With r2SCAN, we obtain for tetragonal Au2CaLa2 [#127] a mean interband ε2 from 800 to 2500 nm of 40.
With r2SCAN, we obtain for orthorhombic B10Ca2Fe [#55] a resistivity times mean free path along worst axis of 416 ×10⁻¹⁶ Ω m².
Calculations on tetragonal CoCuNi4 [#123] with r2SCAN yield a permittivity at 633 nm (ε1) of -12 and a permittivity at 633 nm (ε2) of 21.
Calculations on tetragonal RhRu2Ta [#123] with r2SCAN yield a unscreened plasma energy of free electrons of 7.01 eV, a least unscreened plasma energy over polarisations of 6.93 eV, a lowest plasmon of 10.35 eV, a sunlight absorbed by an opaque piece of 33 %, a daylight through a 10 nm film of 14 % and a width of hyperbolic range of 0.00 eV.
Calculations on orthorhombic Ca3Ge7Rh2 [#65] with r2SCAN yield a mean Bader basin volume (Ca) of 13.6 Å³, a mean Bader basin volume (Rh) of 21.8 Å³ and a mean Bader basin volume (Ge) of 22.1 Å³.
Calculations on orthorhombic MnN2Sr [#64] with r2SCAN yield an electron mass (along b) of 2.0 m_e, an electron mass (along c) of 2.9 m_e and an electron mass (along a) of 6.3 m_e.
Calculations on triclinic C16H13NO5 [#2] with HSE06 yield a calculated band gap of 2.32 eV.
With r2SCAN, we obtain for rhombohedral BiGa3In3 [#148] a states at the Fermi level of 0.42 per eV per atom.